- amorphous In-Ga oxide (In:Ga = 1:1), Ga atom (neighbours O at 1.82, 1.83 and 1.84 Å; H at 1.64 Å; nearest metal In at 2.97 Å; 1.64 Å from the defect) at an O vacancy holding one H (charge -1; as H on metal; the missing O was bonded to 1 In and 3 Ga; nearest metals In at 1.5 Å, Ga at 1.7 Å, Ga at 2.1 Å, Ga at 2.7 Å and Ga at 3.0 Å): LAK ΔSCF on r²SCAN geometries (remark: not checked against measurements; a learned potential made the glass; metals trap two of the electrons, and in HSE06 such forms are almost never as stable as charge +1; includes a lasting rearrangement of the glass; without the cell's charged background, about 0.2 eV higher per unit of positive charge) Ga 2p core-level binding energy shift relative to the Ga average in the defect-free film -0.19 eV